{"formula": "HfTaPt4", "sg": "Cmmm", "xc": "r2SCAN", "average volume per atom [A^3/atom]": 16.6}
{"formula": "CsSrSb2As2", "sg": "Pm", "xc": "LDA+U", "theoretical bandgap energy [eV]": 0.00}
{"formula": "K2MnI5Br", "sg": "I4mm", "xc": "HSE06", "formation enthalpy [eV atom⁻¹]": -1.03}
{"formula": "SnCdSiO₅", "sg": "C2/c", "case": "at p = 4 GPa", "xc": "HSE06", "cell parameter a [Å]": 6.665, "b [Å]": 8.662, "lattice parameter c [Å]": 7.195, "calculated density [g/cm³]": 5.936, "average distance from each atom to its closest neighbor [Å]": 1.776, "distance from silicon to the closest atom in its first coordination shell [Å]": 1.629}
{"formula": "Sn₂Y₂La₂O", "sg": "I4/mmm", "xc": "r2SCAN", "density of states within about 0.2 eV of the Fermi energy [states/eV per atom]": 1.046}
{"formula": "Al2B4N5As", "sg": "R3", "xc": "PBEsol", "static dielectric constant κ": 10.1}
{"formula": "CdZn3Se2STe", "sg": "Cm", "xc": "LAK", "remark": "doubtful: it includes the strain energy of another functional's geometry", "formation enthalpy [eV atom⁻¹]": -0.81}
{"formula": "GaInMn₆C₂", "sg": "Fm-3m", "case": "under uniaxial strain of +1% in the [001] direction", "xc": "r2SCAN", "calculated density [g/cm³]": 6.811, "average distance from each atom to its closest neighbor [Å]": 2.180, "distance from carbon to the closest atom in its first coordination shell [Å]": 2.009, "longest center-to-vertex distance in the C coordination polyhedron [Å]": 2.033, "mean transverse normal strain [%]": -0.186}